Calculated properties

Heusler Ni₂TaAl, helium interstitial defect (Heᵢ) by DFT (r2SCAN) => binding energy of a single interstitial He atom -4.81 eV, volume change on inserting one He atom 8.2 Å^3, difference in total cell magnetic moment (with minus without one interstitial He atom) 0.00 μB